Computed values

crystal, symmetry, system, theory, remark, result
calcium magnesium oxide Ca2MgO3, P-3m1, -, DFT-PBEsol, -, mean atomic volume 12.1 Å3/atom
ordered Al0.75Ga0.25As0.5Sb0.5, C2, -, MACE-MPA-0 (machine-learned potential), -, formation energy -0.29 eV per atom
RuNiGaMg, Pmmm, -, DFT-HSE06, -, density of states N(E) averaged over approximately E_F ± 0.2 eV 0.265 states/eV per atom; avg. Fermi velocity v_F 7.277 10⁵ m/s; polycrystalline shear modulus in the Voigt-Reuss-Hill approximation 90.59 GPa; VRH Young's modulus 228.2 GPa; VRH Poisson's ratio 0.260; polycrystalline longitudinal sound velocity 5.936 km s⁻¹
Tl2SnPbBr6, R3, -, DFT-PBEsol, without LO-TO splitting, top zone-centre optical mode 147 1/cm
GaAlSb2, P-4m2, -, DFT-HSE06, -, calculated E_gap 1.05 eV
yttrium aluminum boride YAlB, Cmcm, lattice fixed to that of YAlC, r2SCAN+D3(BJ), -, density of states N(E) averaged over approximately E_F ± 0.2 eV 0.563 states/eV per atom
Y2Ge2O7, C2/m, "biaxial ε_∥ = -1%, (001) plane", DFT-PBEsol, without LO-TO splitting, top zone-centre optical mode 944 1/cm
ordered In0.25Al0.75P0.5As0.5, Amm2, -, DFT-PBEsol, -, formation energy -0.41 eV per atom